First-principles data

Crystal & System & Theory & Remark & Result \\
\hline
regular Si-Si bond with added NH near the interface of SiO2 on Si(001) & d_int = 0.2 Å (in a-SiO2, from interface #2) & HSE & one site in one model; a lower structure may be missing; not checked against measurements & dissociation energy into the defect plus a free NH radical (positive if bound), charge 0 conserved 4.50 eV; binding energy (positive if bound) relative to a free NH radical, Fermi level at the VBM of Si 4.50 eV; Eb relative to an isolated NH radical (positive if bound), EF at midgap of Si 4.50 eV; Eb relative to an isolated NH radical (positive if bound), EF at the conduction-band minimum of Si 4.50 eV \\
bare Si0.5Ge0.5(100), with buckled dimers (p(2×2)) & surface Si atom (bonded to 2 Si and Ge, and to O of the adsorbate; 0.6 Å below the adsorbate-free surface's top heavy atom) beside intact adsorbed acetylacetone (enol), coverage 0.82 per nm² & HSE06 ΔSCF on r2SCAN+rVV10 geometries & one random arrangement of the alloy & Si 2p3/2 core-level binding energy (CLBE, from the surface's pre-adsorption vacuum level, aligned to one measured peak) 104.87 eV; Si 2p3/2 chemical shift referenced to the substrate's own Si 2p3/2 line 0.64 eV \\
monoclinic hafnium oxide & (C_O–In_Hf) defect complex, charge 0, spin 1/2, on the O site with 3 Hf at a mean 2.08 Å, about C1 symmetry, nucleus: O with 4 Hf at 2.12 to 2.26 Å, 2.64 Å from the atom with the most spin & PBEsol on HSE06 geometries & - & a_iso(¹⁷O) -10.4 MHz; ¹⁷O anisotropic hfi parameter (A∥ − a)/2 -3.40 MHz; ¹⁷O nuclear quadrupole coupling e²Qq/h -0.76 MHz; net unpaired spin inside the atomic Voronoi polyhedron 0.025 electrons \\
beta-gallium oxide & (Al_Ga–Li_Ga) defect complex, charge +1, spin 3/2, on the Ga site with 4 O at a mean 1.84 Å and the Ga site with 6 O at a mean 2.00 Å, about C1 symmetry, nucleus: O with 2 Ga at 1.89 to 2.01 Å and 1 Li at 1.93 Å, 3.05 Å from the atom with the most spin & HSE & the ground state is unsure & a_iso(¹⁷O) -20.2 MHz; ¹⁷O anisotropic hfi parameter (A∥ − a)/2 -41.7 MHz; ¹⁷O nuclear quadrupole coupling e²Qq/h -12.2 MHz; EFG asymmetry parameter η 0.51; net unpaired spin inside the atomic Voronoi polyhedron 0.819 electrons; s contribution to the site's PAW-sphere spin magnetisation 0.013 electrons \\